crystal; system; theory; d(Mo–O) for the bond to the leaving group [angstrom]; imaginary frequency (absolute value) [1/cm]; molybdenum–fluorine separation along the forming bond [angstrom]; ∠(incoming group···central atom–leaving group) [deg]
second saddle point along the reaction coordinate for Mo–O cleavage by HF2⁻ in water (MoO3 modeled as a MoO2(OH)-OMoO2OH cluster); "6 further explicit waters, etchant at 1 mol/L, a path on which the metal first binds the new group; at this point: Mo-F forms and H transfer"; B3LYP-D4/C-PCM; 1.880; 52; 3.490; 72